DFT results

crystal & symmetry & case & theory & remark & result \\
\hline
reaction of AlH(CH₃)₂ with H₂O₂ to form Al(CH₃)₂(OOH) and H₂ in the gas phase & - & - & PW6B95-D3(BJ)//ωB97X-D3(BJ) & - & reaction enthalpy at 298 K -145.5 kJ/mol \\
B-doped SiGe (F-43m, 6.25% of Si sites substituted, 1.5×10²¹ cm⁻³) & - & periodically doped ordered alloy, neutral impurities, r2SCAN cell parameters from before doping, excluding SOC & TASK on r2SCAN geometries & not checked against measurements & Fermi level below the valence band edge 0.503 eV; Fermi level below the conduction band edge 1.578 eV \\
a-SiO₂ with an OH site density of 4.1 sites/nm² & - & reaction O-H* + InCp → O-In* + CpH (InCp = (cyclopentadienyl)indium) at a full inhibitor layer of (dimethylamino)trimethylsilane (bound by SiMe3(NMe2) + H* → SiC3H9* + C2H7N; 2.8 per nm²), cell footprint 1.45 nm² & r2SCAN+rVV10 & one patch of a glass that a learned potential made; the slab has a lower form & Bader charge of the reacting O atom at the transition state -1.48 e; Bader charge of the reacting H atom at the transition state 0.45 e; Bader charge of the reacting In atom at the transition state 0.79 e; Bader charge of the reacting C atom at the transition state -0.20 e \\
F migration toward the Al/Rh-terminated (110) face of RhAl from just beneath it & - & 1.3 F atoms/nm², from its most stable site 2.15 to 4.3 Å deep to that on the surface & rev-vdW-DF2 + harmonic transition-state theory & not checked against measurements & log10 of the rate constant in s⁻¹ (200 °C) 9.7; log10 of the rate constant in s⁻¹ (300 °C) 10.2; log10 of the rate constant in s⁻¹ (400 °C) 10.6 \\
amorphous In-Ga oxide (In:Ga = 3:1) & - & In atom (bonded to 5 O at 2.04 to 2.25 Å) (the lower in coupling of 2 such), defect-free, quenched sample 1 & r2SCAN & such values missed their lab check, which had only other elements; a learned potential made the glass; the sign means little, as η is near 1 & quadrupole coupling C_Q of ¹¹⁵In 222 MHz; field-gradient asymmetry η 0.97 \\
cubic aluminium & Fm3̄m & freestanding (111) thin film (t = 3.91 nm), conduction along [101̄] at 300 K, 17 atomic planes thick & RPBE on rescaled r2SCAN geometries & not checked against measurements & ballistic conductance per width 60.5 G₀/nm; ballistic conductance per cross-sectional area 1.18 ×10¹⁵ S/m²; ratio to the bulk's ballistic conductance per area 0.815; ratio to the bulk's conductivity (at the same constant relaxation time) 0.672 \\
zirconium incorporated at one Si lattice site 1.5 Å beneath the CoSi₂(111) surface (Si-terminated) & - & - & rev-vdW-DF2 & - & height of Zr above the clean surface's top atoms -1.16 Å; displacement of Zr from the lattice site 0.30 Å; distance from Zr to the nearest Co 2.45 Å; distance from Zr to the nearest Si 2.66 Å; Bader charge of Zr 1.35 e; largest displacement of a host atom 0.51 Å \\
amorphous In-Ga-Zn oxide (In:Ga:Zn = 4:2:3) & - & O atom (bonded to 1 In and 2 Zn; to 1 In and 3 Zn without the defect; 3.29 Å from the defect) at interstitial H (charge -1; as a hydroxyl; nearest metals Ga at 2.4 Å, Zn at 2.6 Å, Zn at 2.8 Å, In at 2.9 Å and Ga at 3.0 Å) & LAK on r2SCAN geometries & such values missed their lab check; a learned potential made the glass; metals trap two of the electrons, and in HSE06 such forms are almost never as stable as charge +1 & quadrupole coupling C_Q of ¹⁷O 3.83 MHz \\
unsupported 3-cation-layer slab model of the (111) surface of cubic fluorite CeO₂ (Fm-3m) & - & before adsorption & one-shot HSE06 on r2SCAN+rVV10 orbitals and geometries & not checked against measurements; one-shot gaps come out too wide in this compound; the k-mesh can miss a band edge & electron affinity (mean of both faces) 2.71 eV; theoretical band gap (counting any surface states) 4.44 eV \\
an isolated pair of neutral B and Tl atoms & - & lowest electronic state found, the interaction energy over the bare nuclei's repulsion & scalar-relativistic r2SCAN & not checked against measurements & screening function (0.2 Å apart) 0.221; screening function (0.25 Å apart) 0.171; screening function (0.3 Å apart) 0.135; screening function (0.35 Å apart) 0.107; screening function (0.4 Å apart) 0.0861; screening function (0.45 Å apart) 0.0700 \\
BH2OC(CH3)(CHC(CH3)(O)) adsorbed on Mo(110) & - & - & optB88-vdW//rev-vdW-DF2 & the same calculation in rev-vdW-DF2 missed its lab check on binding energies & harmonic free energy of adsorption at 10 Pa (200 °C) -1.79 eV; harmonic free energy of adsorption at 10 Pa (300 °C) -1.46 eV; harmonic free energy of adsorption at 10 Pa (400 °C) -1.14 eV \\
uncovered (111) face of iridium & - & N atom (bonded to 2 C and Zr, and to Ir of the surface; one of 2 alike) of intact adsorbed Zr(NMe2)4, 0.98 nm⁻² coverage & r2SCAN ΔSCF on r2SCAN+rVV10 geometries & not checked against measurements & core-level N 1s binding-energy shift (relative to N bonded to 2 C and Zr in gaseous Zr(NMe2)4, after adding the adsorbate-free surface's work function) 0.64 eV; initial-state part of the N 1s shift (relative to N bonded to 2 C and Zr in gaseous Zr(NMe2)4, after adding the adsorbate-free surface's work function) 3.03 eV; final-state (screening) part of the N 1s shift (relative to N bonded to 2 C and Zr in gaseous Zr(NMe2)4, after adding the adsorbate-free surface's work function) -2.39 eV \\
amorphous gallium-zinc oxide (2:1 Ga:Zn) & - & Zn atom (neighbours O at 1.88, 1.90, 2.03 and 2.07 Å; nearest metal Zn at 2.86 Å; 2.54 Å from the defect) at an O vacancy (charge +1; the missing O was bonded to 2 Ga and 2 Zn; nearest metals Ga at 1.8 Å, Zn at 2.1 Å, Ga at 2.4 Å, Zn at 2.5 Å and Ga at 3.4 Å) & HSE06 on r2SCAN geometries & a learned potential made the glass; this form is never the stable one in HSE06 & net s spin on the atom (in its PAW sphere) -0.002 electrons; net p spin on the atom (in its PAW sphere) -0.001 electrons; net d spin on the atom (in its PAW sphere) 0.004 electrons \\
wurtzite ZnO & P63mc & Sb on Zn's site, charge +1, atom: O with 1 Sb at 2.04 Å and 3 Zn at 2.08 to 2.09 Å, 2.0 Å from the defect & r2SCAN ΔSCF & such values missed their lab check & core-level O 1s binding-energy shift (relative to the perfect crystal) 1.06 eV; initial-state part of the O 1s shift (relative to the perfect crystal) 1.42 eV; final-state (screening) part of the O 1s shift (relative to the perfect crystal) -0.36 eV \\
Cu adatom on free-standing O-doped 1H-MoSe₂ monolayer (one upper-face Se replaced by O) & - & - & HSE06+rVV10 on r2SCAN+rVV10 geometries & the same calculation in r2SCAN+rVV10 missed its lab check; the path crosses beside the opening & energy relative to the free atom (at the transition state for passing through) 0.51 eV; energy relative to an adatom on the pristine sheet (at the transition state for passing through) 1.77 eV \\
amorphous indium-gallium oxide (1:1 In:Ga) & - & O atom (neighbours Ga at 1.87 Å (which has 4 O), Ga at 1.88 Å (4 O), Ga at 1.91 Å (3 O); 3.16 Å from the defect) at an O vacancy (charge 0; the missing O was bonded to 2 In and 1 Ga; nearest metals Ga at 1.5 Å, In at 1.7 Å, In at 2.7 Å, Ga at 3.1 Å and Ga at 3.2 Å) & HSE06 on r2SCAN geometries & such values missed their lab check; a learned potential made the glass & quadrupole coupling C_Q of ¹⁷O 5.30 MHz; field-gradient asymmetry η 0.62 \\
InN & P63mc & Al on In's site at the I1 stacking fault on (0001), charge 0 & r2SCAN & - & Bader charge of Al (on the site nearest the fault plane) 2.48 e; distance from Al to its nearest atom (on the site nearest the fault plane) 1.939 Å; Bader charge of Al (far from the fault) 2.48 e; distance from Al to its nearest atom (far from the fault) 1.938 Å; relaxation volume (far from the fault) -12.3 Å³ \\
amorphous In-Ga-Zn oxide (In:Ga:Zn = 10:1:1) & - & In atom (bonded to 6 O; 2.60 Å from the defect) at interstitial H (charge -1; as a hydroxyl; nearest metals Zn at 2.5 Å, In at 2.6 Å, In at 2.7 Å, In at 3.4 Å and In at 3.6 Å) & LAK on r2SCAN geometries & such values missed their lab check, which had only other elements; a learned potential made the glass; it may ionize in a larger cell; metals trap two of the electrons, and in HSE06 such forms are almost never as stable as charge +1; includes a lasting rearrangement of the glass & quadrupole coupling C_Q of ¹¹⁵In -147 MHz \\
non-crystalline Ga₂O₃ & - & O atom (bonded to 4 Ga at 1.91 to 2.24 Å), undefected host, quenched structure no. 4 & r2SCAN & such values missed their lab check; a learned potential made the glass & quadrupole coupling C_Q of ¹⁷O 1.14 MHz; field-gradient asymmetry η 0.86 \\
a-HfO₂ with an OH site density of 6.7 sites/nm² & - & reaction O-H* + SiMe2(tBu)(NMe2) → O-SiMe2(tBu)* + HNMe2 (SiMe2(tBu)(NMe2) = (tert-butyl)(dimethylamino)dimethylsilane), cell footprint 1.19 nm² & rev-vdW-DF2//r2SCAN+rVV10 & not checked against measurements; one patch of a glass that a learned potential made & reaction energy (from the separated reactants to the adsorbed products) -1.16 eV; reaction energy (from the separated reactants to the separated products) -0.83 eV; desorption energy of the gaseous product 0.33 eV \\
BuNH2 adsorbed on Ru(0001), with a full layer of H in fcc hollows & - & molecular adsorption, coverage 0.99 nm⁻² & r2SCAN+rVV10 & - & shortest bond from adsorbate N to surface Ru 2.41 Å; largest change in C-N bond length on adsorption 0.018 Å \\
cubic copper & Fm3̄m & interstitial-substitutional B-S pair (S on the Cu site), 108 atoms in the defect-free supercell & r2SCAN & - & B-S distance (in the most stable configuration found) 1.83 Å \\
ZnSe & F-43m & antiphase boundary on (110), after sliding sideways from the ideal structure, with 10×10²⁰ free holes per cm³ & PBEsol on r2SCAN geometries & not checked against measurements & fault energy 1495 mJ/m² \\
reaction Al(CH3CH(CH2)CH3)3* → Al(CH3CH(CH2)CH3)2* + CH3CH(CH2)CH3* on Al-terminated γ-TiAl(110) & - & - & RPBE//rev-vdW-DF2 & this method puts whole depositions too far uphill & reaction energy (each species adsorbed separately) -0.57 eV \\